First-principles data

Crystal & System & Method & Maximum site-projected spin moment [μ_B] \\
\hline
NiIBr & ultrathin sheet & r2SCAN & 1.461 \\